Computed values

| Crystal | Case | Method | Remark | Total electron-impact ionization cross section at 70 eV [Å²] | Total electron-impact ionization cross section at 100 eV [Å²] | Total electron-impact ionization cross section at 200 eV [Å²] | Total electron-impact ionization cross section at 500 eV [Å²] | Total electron-impact ionization cross section at 1000 eV [Å²] |
|---|---|---|---|---|---|---|---|---|
| gaseous SnCpCl3 | name: trichloro(cyclopentadienyl)tin | binary-encounter-Bethe (BEB) theory on Hartree-Fock orbitals with an ωB97M-V threshold | not checked against measurements | 22.4 | 21.6 | 16.8 | 9.71 | 5.85 |